DFT results

[r2SCAN+rVV10] P21/c HfO2 with 12.5% of the cations replaced by Sc, charge-balanced by O vacancies at 3.12% site concentration, in-plane cell vectors of the polar phase's (001) plane scaled by 0% biaxial strain, own orientation of lowest energy, one special quasi-random Hf28Sc4O62 cell: average Bader charge per Sc atom = 2.11 e, average Bader charge per Hf atom = 2.71 e, average Bader charge per O atom = -1.36 e
[r2SCAN+rVV10] α-cristobalite SiO2(101) with 4.9 single silanols per nm², band of the bend of CH bonded to two C and Hf (the 6th highest in wavenumber of 6 such; 6 modes per cell) at the reacting site after the step O-H* + HfCp2Me2 → O-Hf(C5H5)2Me* + CH4, 1.6 nm² cell (remark: such values missed their lab check in r2SCAN+rVV10; the product may have lower forms): intensity-weighted ⟨ν̃_harm⟩ = 823 1/cm, harmonic wavenumber with deuterium substituted for hydrogen = 634 1/cm